[HSE06 on r²SCAN geometries] SiC in P6_3mc, No. 186, substitutional Sn on the Si site at a pure-edge threading dislocation (b = a), 4H form, slip vector 1/3⟨11-20⟩ on (1-100), line sense along [0001], best core structure found by energy, defect repeat distance along the line 10.1 Å (remark: not checked against measurements): thermodynamically stable defect charge state at the core, midgap Fermi level = 0.00 e, equilibrium charge state q in the bulk for E_F = E_VBM + E_g/2 = 0.00 e
[PBEsol on r²SCAN geometries] Ag interstitial in a-Si4O5N2, ε_F = E_g/2, referenced to the VBM (remark: not checked against measurements; a learned potential made the glass): thermodynamically stable charge state = 1 e
[PBEsol on r²SCAN geometries] single Be impurity in carbon-doped silicon oxide (SiCOH) with 25% CH2 bridging, ε_F = E_g/2, referenced to the VBM (remark: not checked against measurements; the glass is a bond-switching model; no lower charge was tried): thermodynamically stable charge state = 0.00 e
[PBEsol on r²SCAN geometries] Ru interstitial in a-Zn2SiO4, ε_F = E_g/2, referenced to the VBM (remark: not checked against measurements; a learned potential made the glass): thermodynamically stable charge state = 2 e
[r²SCAN+rVV10 on r²SCAN geometries] one extra La atom in porous carbon-doped silicon oxide (SiCOH) with two methyl groups for each three Si, ε_F = E_g/2, referenced to the VBM (remark: not checked against measurements; the glass is a bond-switching model; a higher charge may be more stable): thermodynamically stable charge state = 1 e
[HSE06 on r²SCAN geometries] GaSb in F-43m, No. 216, Ge substituting for Sb at the Ga core of a 30° Shockley partial, Burgers vector 1/6⟨112⟩, line along ⟨110⟩, glide plane (111), core structure: glide set, with its core atoms paired along the line, one defect per 17.3 Å of line (remark: not checked against measurements; an electronic state is unsure): thermodynamically stable defect charge state at the core, midgap Fermi level = -1 e, equilibrium charge state q in the bulk for E_F = E_VBM + E_g/2 = -1 e
[r²SCAN+rVV10 on r²SCAN geometries] Zn interstitial in a-Zr2Al2O7, ε_F = E_g/2, referenced to the VBM (remark: not checked against measurements; a learned potential made the glass): thermodynamically stable charge state = 2 e
[HSE06 on r²SCAN geometries] InP in F-43m, No. 216, Si substituting for In at the P core of the full 60° dislocation, Burgers vector 1/2⟨110⟩, line along ⟨110⟩, glide plane (111), core structure: glide set, with a 5/7 ring and a single period, one defect per 16.7 Å of line (remark: not checked against measurements): most stable charge state at the dislocation core with the Fermi level 63% of the way up the gap = 1 e, equilibrium charge state q in the bulk for E_F = E_VBM + 63% of E_g = 1 e
[HSE06 on r²SCAN geometries] Si in Fd-3m, No. 227, interstitial S at the perfect 60° dislocation, Burgers vector 1/2⟨110⟩, line along ⟨110⟩, glide plane (111), core structure: glide set, with a 5/7 ring and its core atoms paired along the line, one defect per 15.4 Å of line (remark: not checked against measurements): thermodynamically stable defect charge state at the core, midgap Fermi level = 0.00 e, equilibrium charge state q in the bulk for E_F = E_VBM + E_g/2 = 0.00 e
[PBEsol on r²SCAN geometries] extra Ni atom in organosilicate glass (SiCOH) with one methyl group to three Si, ε_F = E_g/2, referenced to the VBM (remark: not checked against measurements; the glass is a bond-switching model; a higher charge may be more stable): thermodynamically stable charge state = 0.00 e
[DD-PBE0 on r²SCAN geometries] Mn interstitial in a-Al2O3, ε_F = E_g/2, referenced to the VBM (remark: not checked against measurements; a learned potential made the glass): thermodynamically stable charge state = 2 e
[DFT (r2SCAN)] an extra Au atom in organosilicate glass (SiCOH) with one methyl group to each Si, Fermi level at mid-gap (remark: not checked against measurements; the glass is a bond-switching model): thermodynamically stable charge state = 0.00 e
[HSE06 on r²SCAN geometries] Ge in Fd-3m, No. 227, titanium impurity on a germanium site at a pure-edge Lomer dislocation, Burgers vector 1/2⟨110⟩, line along ⟨110⟩, glide plane (001), core structure: 5/7 ring, one defect per 16.1 Å of line (remark: not checked against measurements; an electronic state is unsure; the crystal between the cell's cores is strongly sheared): most stable charge state at the dislocation core with the Fermi level 12% of the way up the gap = 0.00 e, equilibrium charge state q in the bulk for E_F = E_VBM + 12% of E_g = 0.00 e, (0/-1) transition level above the bulk valence band maximum for the defect in bulk material = 0.38 eV
[HSE06 on r²SCAN geometries] Ru interstitial in a-Y2O3, ε_F = E_g/2, referenced to the VBM (remark: not checked against measurements; a learned potential made the glass): thermodynamically stable charge state = 2 e
[r²SCAN+rVV10 on r²SCAN geometries] an extra Ge atom in amorphous SiOₓ with x = 1.5, Fermi level at mid-gap (remark: not checked against measurements; the glass is a bond-switching model; no lower charge was tried): thermodynamically stable charge state = 0.00 e
[HSE06 on r²SCAN geometries] extra indium atom in compacted amorphous SiO2, ε_F = E_g/2, referenced to the VBM (remark: not checked against measurements; the glass is a bond-switching model): thermodynamically stable charge state = 1 e
[DFT (r2SCAN)] Rh interstitial in a-Ge2As3Se5, ε_F = E_g/2, referenced to the VBM (remark: not checked against measurements; a learned potential made the glass; no lower charge was tried; the guest binds to a flaw of the glass in some cells): thermodynamically stable charge state = -1 e